compound & case & theory & remark & Si 2p3/2 core-level binding energy (CLBE, from the surface's pre-adsorption vacuum level, aligned to one measured peak) [eV] & XPS chemical shift of Si 2p3/2 from the substrate component [eV] \\
\hline
bare β-Si$_3$N$_4$ (10$\bar{1}$0) surface & surface Si atom (bonded to 3 N, and to N of the adsorbate; 0.2 Å above the adsorbate-free surface's top heavy atom) beside intact adsorbed NH3, adsorption density 0.76 nm⁻² & HSE06 ΔSCF on r2SCAN+rVV10 geometries & its lab check passed, but had no case like this & 108.38 & 0.94 \\